Computed values

Calculations on amorphous 83.7TiO2·16.3Ta2O5 with r2SCAN meta-GGA (remark: a learned potential made the glass) yield a static dielectric constant of 29.4.
With r2SCAN meta-GGA, we obtain for a-(Al2O3)0.835(MgO)0.165 (remark: a learned potential made the glass) a static dielectric constant of 8.88.
With r2SCAN meta-GGA, we obtain for a-Si0.62Mg0.17Y0.11Al0.1O0.593N0.755 (remark: a learned potential made the glass) a static dielectric constant of 10.1.
Calculations on a-Si0.7Mg0.3O1.258N0.295 with r2SCAN meta-GGA (remark: a learned potential made the glass) yield a static dielectric constant of 6.46.